formula, case, method, remark, result
amorphous Al2O3 with 7.2 OH/nm², "reaction MoCl5 → MoCl4* + Cl* at a full inhibitor layer of phenol (bound by phenol + OH* → C6H5O* + H2O; 3.6 per nm²), less one molecule per cell,, 1.11 nm² supercell, gas pressure 10 Pa", transition-state theory on optB88-vdW//r²SCAN+rVV10, "not checked against measurements; from a constrained structure, not a true saddle; one patch of a glass that a learned potential made; the product can fall back, so it assumes a further step that takes 1 s; the slab has a lower form; with estimated vibrations", "log10 of the site-normalized net reaction rate in s⁻¹ at 250 °C, with competing channels neglected -10.2; log10 of the site-normalized net reaction rate in s⁻¹ at 400 °C, with competing channels neglected -10.6; log10 of the site-normalized net reaction rate in s⁻¹ at 550 °C, with competing channels neglected -11.2"
amorphous TiO2 with 4.1 OH per nm², "reaction [C6H5N]H* + Hf(NMe2)4 → [C6H5N]Hf(NMe2)3* + HNMe2 (Hf(NMe2)4 = tetrakis(dimethylamido)hafnium) at a full inhibitor layer of aniline (bound by aniline + OH* → C6H6N* + H2O; 2.7 per nm²), 1.46 nm² cell, gas at 10 Pa", transition-state theory on rev-vdW-DF2//r²SCAN+rVV10, not checked against measurements; one patch of a glass that a learned potential made; with estimated vibrations, "log10 of the site-normalized net reaction rate in s⁻¹ at 150 °C, with competing channels neglected -6.3; log10 of the site-normalized net reaction rate in s⁻¹ at 250 °C, with competing channels neglected -4.5; log10 of the site-normalized net reaction rate in s⁻¹ at 350 °C, with competing channels neglected -4.9"
methylated a-SiO2 (SiOCH model) with 2.8 Si-CH3 and 1.4 OH per nm², "reaction O-H* + AsH3 → O-AsH2* + H2, 1.45 nm² supercell, gas pressure 10 Pa", transition-state theory on HSE06-D3(BJ)//r²SCAN+rVV10, r2SCAN+rVV10 missed its lab check on sticking probabilities; one patch of a glass that a learned potential made; the slab may have a lower form, "log10 of the site-normalized net reaction rate in s⁻¹ at 150 °C, with competing channels neglected -26.1; log10 of the site-normalized net reaction rate in s⁻¹ at 250 °C, with competing channels neglected -21.0; log10 of the site-normalized net reaction rate in s⁻¹ at 350 °C, with competing channels neglected -17.5; log10 of the site-normalized net reaction rate in s⁻¹ at 450 °C, with competing channels neglected -14.9"
amorphous HfO2 with 6.7 OH per nm², "reaction C4H12NSi* + H2 → C4H13NSi + H* at a full inhibitor layer of bis(dimethylamino)dimethylsilane (bound by SiMe2(NMe2)2 + H* → SiC4H12N* + C2H7N; 1.7 per nm²), 1.19 nm² cell, gas at 10 Pa", transition-state theory on r²SCAN+rVV10, "this method missed its lab check on layers' densities and losses; from a constrained structure, not a true saddle; one patch of a glass that a learned potential made; with estimated vibrations", "log10 of the site-normalized net reaction rate in s⁻¹ at 150 °C, with competing channels neglected -29.7; log10 of the site-normalized net reaction rate in s⁻¹ at 250 °C, with competing channels neglected -23.7; log10 of the site-normalized net reaction rate in s⁻¹ at 350 °C, with competing channels neglected -19.6; log10 of the site-normalized net reaction rate in s⁻¹ at 450 °C, with competing channels neglected -16.7"
bare (0001) face of ruthenium, "reaction Ti(NMe2)4 → Ti(NMe2)3* + NMe2* (Ti(NMe2)4 = tetrakis(dimethylamido)titanium) at a full inhibitor layer of acetylacetone (enol) (bound by Hacac → C5H7O2* + ½ H2; 2.5 per nm²), less one molecule per cell,, 1.57 nm² supercell, gas pressure 10 Pa", transition-state theory on optB88-vdW//r²SCAN+rVV10, "not checked against measurements; a product has no bond to the surface, and might desorb; from a constrained structure, not a true saddle; the inhibitors move aside, over an unknown barrier; the product can fall back, so it assumes a further step that takes 1 s; with estimated vibrations", "log10 of the site-normalized net reaction rate in s⁻¹ at 150 °C, with competing channels neglected -23.3; log10 of the site-normalized net reaction rate in s⁻¹ at 250 °C, with competing channels neglected -22.8; log10 of the site-normalized net reaction rate in s⁻¹ at 350 °C, with competing channels neglected -22.3"
bare RuO2(110) surface, "reaction aniline → NHPh* + H* (by N-H scission), 1.18 nm² supercell, gas pressure 10 Pa", transition-state theory on rev-vdW-DF2//r²SCAN+rVV10, "this method missed its lab check on sticking probabilities; its electronic state is in doubt; r2SCAN+rVV10's magnetism here may be an artefact; the product can fall back, so it assumes a further step that takes 1 s", "log10 of the site-normalized net reaction rate in s⁻¹ at 150 °C, with competing channels neglected -0.4; log10 of the site-normalized net reaction rate in s⁻¹ at 250 °C, with competing channels neglected -0.3; log10 of the site-normalized net reaction rate in s⁻¹ at 350 °C, with competing channels neglected -0.2; log10 of the site-normalized net reaction rate in s⁻¹ at 450 °C, with competing channels neglected -0.2"
a-Si3N4 with an areal density of 4.3 per nm² for NH2 and 4.3 per nm² for NH, "reaction RuO4 → RuO4* (in which the surface's Si-N bond parts) at a full inhibitor layer of butylamine (bound by BuNH2 → C4H11N*; 1.7 per nm²), less one molecule per cell,, 1.16 nm² supercell, gas pressure 10 Pa", transition-state theory on r²SCAN+rVV10, "not checked against measurements; a lower path may exist; from a constrained structure, not a true saddle; its edge-sharing tetrahedra may be unusually reactive; one patch of a glass that a learned potential made; other bonds change too; the adsorbed precursor is ionized, so this holds only at about one per cell; the slab has a lower form; with estimated vibrations", "log10 of the site-normalized net reaction rate in s⁻¹ at 150 °C, with competing channels neglected -18.9; log10 of the site-normalized net reaction rate in s⁻¹ at 250 °C, with competing channels neglected -15.1; log10 of the site-normalized net reaction rate in s⁻¹ at 350 °C, with competing channels neglected -12.5"
bare (110) face of molybdenum, "reaction [C4H9S]* + InMe3 → Me* + [C4H9S]InMe2 (InMe3 = trimethylindium) at a full inhibitor layer of butanethiol (bound by BuSH → C4H9S* + ½ H2; 5.9 per nm²), 1.54 nm² supercell, gas pressure 10 Pa", transition-state theory on r²SCAN+rVV10, "not checked against measurements; from a constrained structure, not a true saddle; other bonds change too; the top may be a constrained point on the way into the layer; with estimated vibrations", "log10 of the site-normalized net reaction rate in s⁻¹ at 150 °C, with competing channels neglected -31.5; log10 of the site-normalized net reaction rate in s⁻¹ at 250 °C, with competing channels neglected -25.5; log10 of the site-normalized net reaction rate in s⁻¹ at 350 °C, with competing channels neglected -21.4"
amorphous Ta2O5 with 4.7 OH/nm², "reaction [C4H9O3P]H* + Ru(EtCp)2 → [C4H9O3P]Ru(EtCp)* + EtCpH (Ru(EtCp)2 = bis(ethylcyclopentadienyl)ruthenium) at a full inhibitor layer of butylphosphonic acid (bound by BuPO3H2 + OH* → PC4H10O3* + H2O; 4.7 per nm²), 1.27 nm² supercell, gas pressure 10 Pa", transition-state theory on HSE06-D3(BJ)//r²SCAN+rVV10, "not checked against measurements; from a constrained structure, not a true saddle; one patch of a glass that a learned potential made; the final products' energy is unknown; the slab has a lower form; with estimated vibrations", "log10 of the site-normalized net reaction rate in s⁻¹ at 150 °C, with competing channels neglected -70.8; log10 of the site-normalized net reaction rate in s⁻¹ at 250 °C, with competing channels neglected -57.7; log10 of the site-normalized net reaction rate in s⁻¹ at 350 °C, with competing channels neglected -48.8"
bare W(110), "reaction HfCp(NMe2)3 → Hf(C5H5)(NMe2)2* + NMe2* (HfCp(NMe2)3 = (cyclopentadienyl)tris(dimethylamido)hafnium) at a full inhibitor layer of HCOOH (bound by HCOOH → CHO2* + ½ H2; 7.4 per nm²), 1.48 nm² cell, gas at 10 Pa", transition-state theory on r²SCAN+rVV10, "not checked against measurements; from a constrained structure, not a true saddle; the final products' energy is unknown; the inhibitors move aside, over an unknown barrier; with estimated vibrations", "log10 of the site-normalized net reaction rate in s⁻¹ at 150 °C, with competing channels neglected -52.1; log10 of the site-normalized net reaction rate in s⁻¹ at 250 °C, with competing channels neglected -43.5; log10 of the site-normalized net reaction rate in s⁻¹ at 350 °C, with competing channels neglected -37.6"
bare TiN(100) surface, "reaction [Cl]* + Ru(EtCp)2 → EtCp* + [Cl]Ru(EtCp) (Ru(EtCp)2 = bis(ethylcyclopentadienyl)ruthenium) at a full inhibitor layer of chlorotrimethylsilane (bound by SiMe3Cl → SiC3H9* + Cl*; 2.2 per nm²), less one molecule per cell,, 1.78 nm² supercell, gas pressure 10 Pa", transition-state theory on optB88-vdW//r²SCAN+rVV10, not checked against measurements; no saddle was found; the products lie above the transition state; with estimated vibrations, "log10 of the site-normalized net reaction rate in s⁻¹ at 150 °C, with competing channels neglected -23.8; log10 of the site-normalized net reaction rate in s⁻¹ at 250 °C, with competing channels neglected -16.0; log10 of the site-normalized net reaction rate in s⁻¹ at 350 °C, with competing channels neglected -12.1"
"monoclinic ZrO2(-111), hydroxylated (4.5 bridging OH per nm²)", "reaction C4H12NSi* + H2 → C4H13NSi + H* at a full inhibitor layer of bis(dimethylamino)dimethylsilane (bound by SiMe2(NMe2)2 + H* → SiC4H12N* + C2H7N; 2.3 per nm²), 1.33 nm² supercell, gas pressure 10 Pa", transition-state theory on r²SCAN+rVV10, this method missed its lab check on layers' densities and losses; a higher saddle may lie on the way, "log10 of the site-normalized net reaction rate in s⁻¹ at 150 °C, with competing channels neglected -19.2; log10 of the site-normalized net reaction rate in s⁻¹ at 250 °C, with competing channels neglected -15.1; log10 of the site-normalized net reaction rate in s⁻¹ at 350 °C, with competing channels neglected -12.3; log10 of the site-normalized net reaction rate in s⁻¹ at 450 °C, with competing channels neglected -10.3"
"Si(100)-(2×1) with two H per dimer, one on each dimer atom", "reaction SiH3(NSi2H6) → SiH3* + NSi2H6* (opening one of the surface's Si-Si bonds), 1.18 nm² supercell, gas pressure 10 Pa", transition-state theory on rev-vdW-DF2//r²SCAN+rVV10, "this method missed its lab check on sticking probabilities; the product can fall back, so it assumes a further step that takes 1 s; with estimated vibrations", "log10 of the site-normalized net reaction rate in s⁻¹ at 150 °C, with competing channels neglected -18.5; log10 of the site-normalized net reaction rate in s⁻¹ at 250 °C, with competing channels neglected -15.3; log10 of the site-normalized net reaction rate in s⁻¹ at 350 °C, with competing channels neglected -14.4; log10 of the site-normalized net reaction rate in s⁻¹ at 450 °C, with competing channels neglected -14.4"
bare Cu(111), "reaction Ru(tmm)(CO)3 → Ru(CO)3* + tmm* (Ru(tmm)(CO)3 = tricarbonyl(trimethylenemethane)ruthenium) at a full inhibitor layer of benzenethiol (bound by PhSH → C6H5S* + ½ H2; 5.4 per nm²), 1.48 nm² cell, gas at 10 Pa", transition-state theory on rev-vdW-DF2//r²SCAN+rVV10, "not checked against measurements; a surface atom is drawn up, over an unknown barrier; from a constrained structure, not a true saddle; its electronic state is in doubt; the final products' energy is unknown; with estimated vibrations", "log10 of the site-normalized net reaction rate in s⁻¹ at 150 °C, with competing channels neglected -38.1; log10 of the site-normalized net reaction rate in s⁻¹ at 250 °C, with competing channels neglected -30.9; log10 of the site-normalized net reaction rate in s⁻¹ at 350 °C, with competing channels neglected -26.0"
Cu2O(100) with 5.6 bridging OH/nm² (model of native copper oxide), "reaction O-H* + HfCp(NMe2)3 → O-Hf(C5H5)(NMe2)2* + HNMe2 (HfCp(NMe2)3 = (cyclopentadienyl)tris(dimethylamido)hafnium), 1.43 nm² supercell, gas pressure 10 Pa", transition-state theory on rev-vdW-DF2//r²SCAN+rVV10, this method missed its lab check on sticking probabilities, "log10 of the site-normalized net reaction rate in s⁻¹ at 150 °C, with competing channels neglected 3.9; log10 of the site-normalized net reaction rate in s⁻¹ at 250 °C, with competing channels neglected 2.6; log10 of the site-normalized net reaction rate in s⁻¹ at 350 °C, with competing channels neglected 1.6; log10 of the site-normalized net reaction rate in s⁻¹ at 450 °C, with competing channels neglected 0.8"
"amorphous MoO3 with an OH density of 4.1 nm⁻², as a model of native Mo oxide", "reaction O-H* + butanal → O-(butanal·H)*, 1.46 nm² supercell, gas pressure 10 Pa", transition-state theory on rev-vdW-DF2//r²SCAN+rVV10, "this method missed its lab check on sticking probabilities; an upper limit; from a constrained structure, not a true saddle; one patch of a glass that a learned potential made; the product can fall back, so it assumes a further step that takes 1 s; with estimated vibrations", "log10 of the site-normalized net reaction rate in s⁻¹ at 150 °C, with competing channels neglected -3.7; log10 of the site-normalized net reaction rate in s⁻¹ at 250 °C, with competing channels neglected -5.8; log10 of the site-normalized net reaction rate in s⁻¹ at 350 °C, with competing channels neglected -7.2; log10 of the site-normalized net reaction rate in s⁻¹ at 450 °C, with competing channels neglected -8.2"